r2SCAN+D3(BJ) gives Mg2SnGeO6 (C2/m) (remark: doubtful: the cell and its end members may not have kept one structure) a mixing energy relative to MgGeO3 and MgSnO3 in the Cmcm structure of 13.22 meV/atom.